{"compound": "HCOOH adsorbed on OH-terminated amorphous HfO2 (6.7 OH nm⁻²)", "system": "coverage 0.84 per nm², reacted: split into CHO2 (on Hf) and H (on O), 1 O-H bond opened", "method": "HSE06-D3//r2SCAN+rVV10", "remark": "not checked against measurements; one small patch, and a learned potential made the glass; other products may be lower", "adsorption energy of the reacted state relative to the gas-phase molecule (negative if exothermic) [eV]": -1.29}
{"compound": "MgSiO3 in the amorphous state", "system": "reaction Si-O + NH3 → Si-NH2 + H-O of one molecule with one Si-O bond, attack on Si bonded to 4 O, cleaving one typical 1.63 Å bond to O that bridges 2 Si at 125°", "method": "transition-state theory on r2SCAN+rVV10", "remark": "not checked against measurements; a learned potential made the glass; other bonds change too; may be several orders of magnitude too high; the search is unsure in glasses with a metal; rough, as the saddle's unstable mode wasn't resolved; no tunnelling or back reaction", "log10 per-bond rate (s⁻¹, equilibrated with 1 bar of gas, 25 °C)": -51.3}
{"compound": "isolated system of one neutral nickel atom and one neutral palladium atom", "system": "energetically most favorable electronic state identified", "method": "scalar-relativistic r2SCAN", "highest occupied molecular orbital energy at a separation of 0.3 Å [eV]": -5.26, "highest occupied molecular orbital energy at a separation of 0.35 Å [eV]": -5.61, "highest occupied molecular orbital energy at a separation of 0.4 Å [eV]": -5.56, "highest occupied molecular orbital energy at a separation of 0.45 Å [eV]": -5.11, "highest occupied molecular orbital energy at a separation of 0.5 Å [eV]": -4.99, "highest occupied molecular orbital energy at a separation of 0.6 Å [eV]": -4.67}
{"compound": "bare Cu(111) substrate", "system": "ordered monolayer of the thiol C6H5F9S (R-SH → RS* + ½ H2, R = 1H,1H,2H,2H-perfluorohexyl), 3.04 molecules/nm², 1 per cell", "method": "rev-vdW-DF2", "remark": "not checked against measurements; without the metal adatoms that real thiolates bind", "energy change per molecule on reaction of the gas with the uncoated surface (negative if energy is released) [eV]": -1.57, "areal reaction energy ΔE/A (uncoated surface and gas as reference, ΔE < 0 favorable) [eV/nm²]": -4.8}
{"compound": "SiMe3Cl adsorbed on amorphous Al2O3 with 7.2 OH per nm²", "system": "molecular adsorption, coverage 0.90 nm⁻²", "method": "r2SCAN+rVV10", "remark": "one small patch, and a learned potential made the glass; the surface is metastable, as it has a lower form; at best metastable, as a reacted form is lower in r2SCAN+rVV10", "O-H(surf)···Cl hydrogen bond length (shortest, H···Cl) [Å]": 2.36, "largest adsorption-induced change in Si-Cl bond length [Å]": 0.041, "largest adsorption-induced change in Si-C bond length [Å]": -0.016}
{"compound": "Nb3B4", "space_group": "Immm", "method": "r2SCAN+rVV10//rev-vdW-DF2", "remark": "not checked against measurements", "temperature-dependent free energy of formation evaluated at 200 °C in the harmonic approximation [eV/atom]": -0.842, "temperature-dependent free energy of formation evaluated at 300 °C in the harmonic approximation [eV/atom]": -0.838, "temperature-dependent free energy of formation evaluated at 400 °C in the harmonic approximation [eV/atom]": -0.834}
{"compound": "180° domain wall on the (11-20) plane in wurtzite AlP", "system": "armchair domain wall between opposite polarities, -3% biaxial strain transverse to the polar axis", "method": "DFT (r2SCAN)", "remark": "not checked against measurements", "areal energy density of the domain wall [mJ/m²]": 289.9, "activation energy per unit area for moving the entire domain wall one step [mJ/m²]": 295.3, "polarization change across the domain wall [μC/cm2]": 197.1}
{"compound": "dissociative (e,2e) reaction of gas-phase RuCl2(CO)2 leading to neutral RuCl(CO)2 and the Cl⁺ ion", "method": "ωB97M-V//ωB97X-D3(BJ)", "remark": "not checked against measurements", "thermochemical reaction threshold ΔE(0 K) [eV]": 15.80}
{"compound": "•Ga≡N3 defect near the SiO2/GaN(1-100) interface", "system": "at a depth of 0.6 Å in the GaN from interface 1", "method": "hybrid DFT (HSE06)", "remark": "one site in one model; one charge is only metastable; this method failed its lab check on Si and SiC", "E(0/-1) − E_V, with E_V of GaN [eV]": 3.74, "CTL (0/-1) depth below the GaN CBM [eV]": -0.53, "trap energy E_T − E_V for the 0/-1 transition, with respect to the a-SiO2 valence band [eV]": 4.63, "E_C − E_t (0/-1, a-SiO2) [eV]": 2.84}
{"compound": "gaseous HfBr2", "system": "name: hafnium dibromide", "method": "ωB97M-V without VV10//ωB97X-D3(BJ)", "remark": "not checked against measurements; spin-contaminated", "isotropic static electronic polarizability [Å^3]": 14.6}
{"compound": "TiAl3", "space_group": "I4/mmm", "system": "point defect Ir_Ti", "method": "DFT (r2SCAN)", "remark": "not checked against measurements", "solution energy of Ir relative to bulk Ir and bulk Ti [eV]": 0.13}
{"compound": "L12 MgAg3", "space_group": "Pm-3m", "system": "r2SCAN structure", "method": "LAK + Boltzmann transport with a constant mean free path", "remark": "the same calculation in r2SCAN missed its lab check", "ordinary Hall coefficient R_0 in the weak-field limit at 295 K (negative for electron-like carriers) [×10⁻¹⁰ m³/C]": -0.321}